{"formula": "Si", "case": "substitutional S impurity paired with a substitutional In impurity, charge +1, atom: S with 3 Si at 2.35 to 2.36 Å and 1 In at 2.73 Å, part of the defect", "xc": "r2SCAN ΔSCF", "remark": "such values missed their lab check, which had only other elements; one k-point can split like atoms by about 0.3 eV", "initial-state component of the S 2p XPS chemical shift, referenced to sulfur substituting for silicon in the 0 charge state [eV]": 0.57}